Computed values

formula  case  theory  remark  result
bare rutile TiO2(110)  ordered monolayer of the thiol C4H10S (R-SH → RS* + H*, R = butyl, H* on a surface anion)  r2SCAN+rVV10 on rev-vdW-DF2 geometries  not checked against measurements; sensitive to the slab's thickness; a small difference, which magnifies errors; at one density or more, not every molecule is bonded to the surface; at one density or more, protons moved, so the layer isn't quite the equation's product  differential reaction energy per molecule from 3.49 to 5.23 molecules/nm² (negative = favorable) -0.2 eV
bare Cu(111)  inhibitor layer of 2,2,6,6-tetramethyl-3,5-heptanedione (enol) (bound by Hthd → C11H19O2* + ½ H2), 1.48 nm² cell  RPBE//r2SCAN+rVV10  r2SCAN+rVV10 missed its lab check on layers' densities and losses  ΔE_rxn per added molecule, 0 → 0.7 nm⁻² 1.52 eV; ΔE_rxn per added molecule, 0.7 → 1.3 nm⁻² 1.78 eV; ΔE_rxn per added molecule, 1.3 → 2 nm⁻² 4.74 eV
clean (110) facet of W  inhibitor layer of pyridine (bound by pyridine → C5H4N* + ½ H2), 1.48 nm² surface unit cell  rev-vdW-DF2//r2SCAN+rVV10  r2SCAN+rVV10 missed its lab check on layers' densities and losses  ΔE_rxn per added molecule, 0 → 0.7 nm⁻² -2.24 eV; ΔE_rxn per added molecule, 0.7 → 1.3 nm⁻² -2.21 eV; ΔE_rxn per added molecule, 1.3 → 2 nm⁻² -2.19 eV; ΔE_rxn per added molecule, 2 → 2.7 nm⁻² -1.90 eV; ΔE_rxn per added molecule, 2.7 → 3.4 nm⁻² -1.33 eV; ΔE_rxn per added molecule, 3.4 → 4 nm⁻² -0.96 eV
amorphous HfO2 with 6.7 OH per nm²  inhibitor layer of trimethylamine (bound by NMe3 → NMe3*), 1.19 nm² cell  ωB97M-V//r2SCAN+rVV10  r2SCAN+rVV10 missed its lab check on layers' densities and losses; one patch of a glass that a learned potential made; this layer may not form  ΔE_rxn per added molecule, 0 → 0.8 nm⁻² -1.31 eV
bare Ta(110)  ordered monolayer of the phosphonic acid C12H27O3P (R-PO(OH)2 → RPO3* + H2, R = dodecyl)  r2SCAN+rVV10 on rev-vdW-DF2 geometries  not checked against measurements; a small difference, which magnifies errors  differential reaction energy per molecule from 3.72 to 4.35 molecules/nm² (negative = favorable) -3.3 eV; differential reaction energy per molecule from 4.35 to 5.21 molecules/nm² (negative = favorable) -4.1 eV
bare TiN(100)  inhibitor layer of hexamethyldisilazane (bound by SiMe3(NHSiMe3) → Si2C6H18N* + ½ H2), 1.78 nm² cell  rev-vdW-DF2//r2SCAN+rVV10  r2SCAN+rVV10 missed its lab check on layers' densities and losses; its electronic state is in doubt  ΔE_rxn per added molecule, 0 → 0.6 nm⁻² -0.62 eV; ΔE_rxn per added molecule, 0.6 → 1.1 nm⁻² -0.84 eV; ΔE_rxn per added molecule, 1.1 → 1.7 nm⁻² -0.98 eV; ΔE_rxn per added molecule, 1.7 → 2.2 nm⁻² 1.80 eV
a-Al2O3 with an OH site density of 7.2 sites/nm²  inhibitor layer of butylphosphonic acid (bound by BuPO3H2 + OH* → PC4H10O3* + H2O), 1.11 nm² surface unit cell  r2SCAN+rVV10  this method missed its lab check on layers' densities and losses; one patch of a glass that a learned potential made; the slab has a lower form  ΔE_rxn per added molecule, 0 → 0.9 nm⁻² -1.75 eV; ΔE_rxn per added molecule, 0.9 → 1.8 nm⁻² -1.54 eV; ΔE_rxn per added molecule, 1.8 → 2.7 nm⁻² -1.29 eV; ΔE_rxn per added molecule, 2.7 → 3.6 nm⁻² -0.68 eV; ΔE_rxn per added molecule, 3.6 → 4.5 nm⁻² -0.79 eV; ΔE_rxn per added molecule, 4.5 → 5.4 nm⁻² -1.17 eV
clean (0001) facet of Ru  inhibitor layer of bis(dimethylamino)dimethylsilane (bound by SiMe2(NMe2)2 → SiC6H17N2* + ½ H2), 1.57 nm² surface unit cell  r2SCAN+rVV10  this method missed its lab check on layers' densities and losses  ΔE_rxn per added molecule, 0 → 0.6 nm⁻² -2.20 eV; ΔE_rxn per added molecule, 0.6 → 1.3 nm⁻² -1.40 eV; ΔE_rxn per added molecule, 1.3 → 1.9 nm⁻² -0.79 eV; ΔE_rxn per added molecule, 1.9 → 2.5 nm⁻² 0.69 eV
hydroxylated (0001) surface of α-quartz SiO2 (geminal silanols, 9.7 OH/nm²)  ordered monolayer of the aminosilane C10H17NSi (O-H* + R-SiMe2(NMe2) → O-SiMe2R* + HNMe2, R = phenyl)  optB88-vdW on rev-vdW-DF2 geometries  not checked against measurements; a small difference, which magnifies errors  differential reaction energy per molecule from 1.95 to 2.44 molecules/nm² (negative = favorable) -0.7 eV
clean Mo(110) single-crystal surface  ordered monolayer of the alkyne C20H38 (R-C≡CH → RCC* + ½ H2, R = octadecyl)  rev-vdW-DF2  not checked against measurements; a small difference, which magnifies errors  differential reaction energy per molecule from 3.58 to 4.09 molecules/nm² (negative = favorable) -4.1 eV; differential reaction energy per molecule from 4.09 to 4.77 molecules/nm² (negative = favorable) -4.9 eV
bare (111) surface of Cu2O  ordered monolayer of the alcohol C10H5F17O (R-OH → RO* + H*, R = 1H,1H,2H,2H-perfluorodecyl, H* on a surface anion)  optB88-vdW on rev-vdW-DF2 geometries  not checked against measurements; a non-stoichiometric surface may be more stable; a small difference, which magnifies errors; at one density or more, protons moved, so the layer isn't quite the equation's product; at one density or more, includes a rearrangement of the surface; at one density or more, the reference surface relaxed to a lower form  differential reaction energy per molecule from 1.61 to 2.15 molecules/nm² (negative = favorable) -2.1 eV
bare C54-TiSi2(001)  inhibitor layer of acetic acid (bound by AcOH → C2H3O2* + H*), 1.57 nm² cell  RPBE//r2SCAN+rVV10  r2SCAN+rVV10 missed its lab check on layers' densities and losses; the slab has a lower form  ΔE_rxn per added molecule, 0 → 0.6 nm⁻² -1.09 eV; ΔE_rxn per added molecule, 0.6 → 1.3 nm⁻² -0.94 eV; ΔE_rxn per added molecule, 1.3 → 1.9 nm⁻² -1.27 eV; ΔE_rxn per added molecule, 1.9 → 2.6 nm⁻² -0.32 eV; ΔE_rxn per added molecule, 2.6 → 3.2 nm⁻² -0.76 eV; ΔE_rxn per added molecule, 3.2 → 3.8 nm⁻² 0.19 eV
bare monoclinic WO3(001)  ordered monolayer of the phosphonic acid C12H11O3P (R-PO(OH)2 → RPO3H* + H*, R = biphenyl-4-yl, H* on a surface anion)  rev-vdW-DF2  not checked against measurements; a small difference, which magnifies errors; at one density or more, protons moved, so the layer isn't quite the equation's product  differential reaction energy per molecule from 1.84 to 3.69 molecules/nm² (negative = favorable) -2.7 eV
hydrogen-terminated silicon (111) surface with a single hydrogen atom on every outermost silicon atom  ordered monolayer of the alkyne C12H5F17 (Si-H* + R-C≡CH → Si-CH=CHR*, R = 1H,1H,2H,2H-perfluorodecyl)  rev-vdW-DF2  not checked against measurements; a small difference, which magnifies errors  differential reaction energy per molecule from 2.23 to 2.61 molecules/nm² (negative = favorable) -2.5 eV; differential reaction energy per molecule from 2.61 to 3.13 molecules/nm² (negative = favorable) -3.3 eV
clean Ag(111) single-crystal surface  ordered monolayer of the phosphonic acid C18H39O3P (R-PO(OH)2 → RPO3H* + ½ H2, R = octadecyl)  optB88-vdW on rev-vdW-DF2 geometries  not checked against measurements; a small difference, which magnifies errors  differential reaction energy per molecule from 3.47 to 3.97 molecules/nm² (negative = favorable) -3.7 eV; differential reaction energy per molecule from 3.97 to 4.63 molecules/nm² (negative = favorable) -3.1 eV